compound	symmetry	case	experimental value	method	remark	result
1T-NiTe2	P-3m1	-3% uniaxial strain along [0001]	unstrained NiTe2 (C6, P-3m1): a = 3.86, c = 5.28 Å; unstrained NiTe2 (hexagonal, P-3m1): density = 7.575 g/cm³ (300 K)	PBE+D3(BJ)	-	a-axis lattice constant 3.868 Å; length of lattice vector c 4.966 Å; calculated density 8.103 g/cc; average nearest-neighbor distance 2.575 Å; shortest center-to-vertex distance in the Te coordination polyhedron 2.575 Å; longest Te bond length in the first coordination shell 2.575 Å
V3Co4NiSi4	Pm	-0.8% biaxial strain in the (001) plane	-	DFT (PBE)	-	a-axis lattice constant 5.816 Å; cell parameter along the b axis 3.539 Å; length of lattice vector c 6.891 Å; calculated density 6.553 g/cc; average nearest-neighbor distance 2.317 Å; shortest center-to-vertex distance in the V coordination polyhedron 2.498 Å
HCoSe2	Cmcm	-	-	PET-OMat-S (machine-learned potential)	-	heat of formation -0.1 eV/atom
trigonal Ga-Al-Bi compound GaAlBi$_2$	P3m1, no. 156	-	-	DFT (LDA)	-	heat of formation 0.1 eV/atom
Zn2SeTe	P1	-	ZnSe0.5Te0.5 (alloy, F-43m): band gap = 2.12 eV	HSE06@PBE	-	theoretical bandgap 1.8 eV
Li2NbBiO6	R3	-	-	DFT (PBE)	-	elastic tensor component C$_{13}$ 13.76 GPa; elastic tensor component C$_{33}$ 93.57 GPa; elastic tensor component C$_{44}$ 9.50 GPa; isotropic Poisson ratio (VRH) 0.358; v$_L$ (polycrystal) 4.014 km/s; aggregate shear-wave velocity V$_S$ 1.889 km/s
rhombohedral scandium zinc indium oxide (ScZnInO$_4$)	R3m, no. 160	-	-	hybrid DFT (HSE06)	-	theoretical direct gap E$_g$,dir 3.523 eV
hexagonal WSeTe	P$\bar{6}$m2, no. 187	-	-	PBE+D3(BJ)	-	calculated density 9.891 g/cc; average nearest-neighbor distance 2.615 Å; a-axis lattice constant 3.380 Å; length of lattice vector c 26.49 Å
HfTiO4	Pmn21	at 20 GPa	HfTiO4 (orthorhombic, Pbcn): optical gap = 3.42 eV (film, as deposited, indirect allowed transition, XPS Hf:Ti 0.48:0.52, optical absorption)	HSEsol	-	theoretical bandgap 4.2 eV
tetragonal barium zirconium lead oxide (Ba$_2$ZrPbO$_6$)	P4/mmm, no. 123	+3% strain applied along the [001] axis	-	GLLB-SC	doubtful	direction-averaged hole mass m$_h$ (harmonic mean) 0.627 m₀
monoclinic platinum nickel vanadium silicide (Pt$_3$NiV$_2$Si$_2$)	Pm, no. 6	-	-	DFT (PBEsol)	-	mean atomic volume 14 Å³/atom
rhombohedral yttrium indium gallium oxide (YInGa$_2$O$_6$)	R3, no. 146	-	-	DFT (r2SCAN)	-	average electron effective mass 0.30 m₀
tetragonal CaNiGeH	P4/nmm, no. 129	biaxial ε$_∥$ = +0.5%, (100) plane	-	DFT (PBEsol)	-	average DOS within approximately ±0.2 eV of the Fermi level 0.354 states/eV per atom; elastic strain energy 0.222 meV atom⁻¹; mean biaxial stress (tension positive) 0.611 GPa
VNbO5	Pm	-	-	DFT (r2SCAN)	-	direction-averaged hole mass m$_h$ (harmonic mean) 2.006 m₀
Li2AgCl3	C2/m	-	-	BLYP	-	heat of formation -1.6 eV/atom
rhombohedral Ag-Cu-Al compound AgCu$_2$Al	R3m, no. 160	-	-	EAM (force field)	-	lowest q = 0 optical phonon frequency ν$_{opt}$ (minus sign if imaginary) 60.78 cm^-1
tetragonal SrCaPCl	P4/mmm, no. 123	-	-	rSCAN	-	direction-averaged hole mass m$_h$ (harmonic mean) 0.213 m₀
rhombohedral hafnium titanium nitride (HfTi$_4$N$_5$)	R$\bar{3}$m, no. 166	+1.5% strain applied along the [11$\bar{2}$0] axis	-	BLYP	-	average DOS within approximately ±0.2 eV of the Fermi level 0.424 states/eV per atom
tetragonal silver aluminum gallium selenide (Ag$_2$AlGaSe$_4$)	I$\bar{4}$, no. 82	-	-	WC	-	direction-averaged hole mass m$_h$ (harmonic mean) 0.237 m₀
orthorhombic BSb$_3$As$_4$	Amm2, no. 38	with the lattice vectors of BAl$_3$As$_4$	-	DFT (PBEsol)	-	average nearest-neighbor distance 2.320 Å; average nearest-neighbor distance at the 4-coordinate Sb site 2.667 Å
rhombohedral Co-Ni-Cu compound CoNi$_2$Cu$_2$	R3m, no. 160	-	-	DFT (PBEsol)	-	average DOS within approximately ±0.2 eV of the Fermi level 0.963 states/eV per atom; spin polarization near the Fermi level -52.52 %; maximum atom-resolved spin moment 1.586 μB
rhombohedral TaMoCSi	R3m, no. 160	biaxial ε$_∥$ = -0.8%, (0001) plane	-	DFT (PBEsol)	-	mean atomic volume 13 Å³/atom
tetragonal ZrVCN	P4/mmm, no. 123	-	-	DFT (PBEsol)	doubtful	calculated density 6.623 g/cc; average nearest-neighbor distance 2.178 Å; a-axis lattice constant 3.080 Å; length of lattice vector c 4.445 Å; average nearest-neighbor distance at the 6-coordinate V site 2.193 Å
tetragonal Co-Ru-Cu-Al compound CoRuCuAl	I$\bar{4}$m2, no. 119	with the lattice vectors of CoNiCuAl	-	DFT (PBEsol)	-	average nearest-neighbor distance 2.496 Å; average nearest-neighbor distance at the 12-coordinate Ru site 2.513 Å